Simulation summary

We ran SCAN+rVV10 on KGdPo₂ (No. 194) and found that its formation energy is -1.2 eV per atom.